When a Zn atom (bonded to 5 O; 2.72 Å from the defect) at interstitial H (charge -1; as H on metal; nearest metals Zn at 1.7 Å, Zn at 1.9 Å, Zn at 2.1 Å, Ga at 2.7 Å and Zn at 2.7 Å) in a-InGaZnO4 (low density, 5.53 g/cc) is calculated with HSE06 on r2SCAN geometries (remark: such values missed their lab check; a learned potential made the glass; usually not the lowest form at this charge), the quadrupole coupling C_Q of ⁶⁷Zn is -21.2 MHz.